According to r²SCAN+U shifted to the HSE06 gap, Li3Ni2SbO6 in No. 12 has a RI (λ = 589 nm, ⊥ ab plane) of 1.87, a refractive index for 589 nm light polarised at an angle of 18° to the b-axis of 1.95 and an index of refraction at 589 nm along a principal axis tilted 18° from a of 1.95. At the r²SCAN+rVV10 shifted to the HSE06 gap level, C28H34N8O8S2 in P-1 shows a refractive index for 589 nm light polarised at an angle of 22° to the b-axis of 1.60, an index of refraction at 589 nm along a principal axis tilted 33° from a of 1.76 and a principal refractive index at 589 nm (axis inclined 31° to c) of 2.03.